{"formula": "Co2SiGe", "sg": "P4/mmm", "case": "+2% uniaxial strain along [110], other dimensions held", "xc": "r²SCAN", "density of states N(E) averaged over approximately EF ± 0.2 eV [states/eV per atom]": 0.209, "average Fermi velocity [10⁵ m/s]": 7.422, "spin polarization around the Fermi energy [%]": 26.95, "maximum spin magnetic moment on a single atom [Bohr magnetons]": 0.975}
{"formula": "HfSe3", "case": "nanosheet", "xc": "GGA-PBE", "calculated VBM–CBM gap [eV]": 0.2}
{"formula": "GaB3N3Sb", "sg": "Cm", "xc": "PBE+D3(BJ)", "formation energy [eV atom⁻¹]": -0.1}
{"formula": "EuScAl8", "sg": "C2/m", "xc": "DFT-LDA", "magnetic moment per atom [Bohr magnetons per atom]": 0.7}
{"formula": "GaS", "case": "nanosheet", "xc": "HSEsol", "IP [eV]": 6.9}
{"formula": "AgGaSeS", "sg": "I212121", "xc": "r²SCAN", "V/N [A^3/atom]": 23}
{"formula": "CuAu-ordered Al0.5Ga0.5N", "xc": "GGA-PBE", "remark": "without LO-TO splitting", "highest optical phonon frequency at Γ [1/cm]": 671}
{"formula": "TiTaNi2Al4", "sg": "Pmm2", "xc": "GGA-PBEsol", "largest Al–ligand distance in the first coordination shell [Å]": 3.161}
{"formula": "Pt3CoGeSi3", "sg": "Pm", "xc": "MACE-MPA-0 (machine-learned potential)", "formation energy [eV atom⁻¹]": -0.6}
{"formula": "Rb2Na2PBr", "sg": "P4mm", "xc": "GGA-PBE", "isotropic shear modulus μ (Hill approximation) [GPa]": 7.26, "modulus of elasticity (Hill average) [GPa]": 18.64, "single-crystal elastic constant C11 [GPa]": 32.18, "single-crystal elastic constant C12 [GPa]": 1.95, "single-crystal elastic constant C13 [GPa]": 10.60}
{"formula": "V2RuFe", "sg": "P4/mmm", "case": "ε_biax = -0.8% in the (100) plane", "xc": "RPBE", "density of states N(E) averaged over approximately EF ± 0.2 eV [states/eV per atom]": 1.162, "spin polarization around the Fermi energy [%]": 30.96, "maximum spin magnetic moment on a single atom [Bohr magnetons]": 1.795, "strain energy per atom [meV/atom]": 1.364, "average in-plane normal stress (+ tensile, − compressive) [GPa]": -2.180}
{"formula": "In4TeSeS2", "case": "sheet, +2% uniaxial strain in its plane, at right angles to a shortest lattice vector", "xc": "r²SCAN", "remark": "doubtful", "electron affinity χ [eV]": 4.4}
{"formula": "ScTiC2", "sg": "R-3m", "case": "-2% [0001] uniaxial strain", "xc": "GGA-PBE", "V/N [A^3/atom]": 11}
{"formula": "Fe2Co2PtNi", "sg": "P4mm", "case": "ε_biax = +1.2% in the (001) plane", "xc": "GGA-PBE", "lattice parameter a [Å]": 2.904, "lattice parameter c [Å]": 8.687, "crystal density [g/cc]": 10.96, "mean nearest-neighbor separation [Å]": 2.463, "d_min(Fe–first shell) [Å]": 2.404, "largest Fe–ligand distance in the first coordination shell [Å]": 2.497}
{"formula": "Pb3Nb2SnO9", "sg": "Cm", "xc": "GGA-PBEsol", "calculated minimum direct energy gap [eV]": 1.433}
{"formula": "FePt2Pd", "sg": "Pmmm", "xc": "GGA-PBEsol", "frequency of the lowest Γ-point optical mode (negative values denote imaginary frequencies) [1/cm]": 81.68}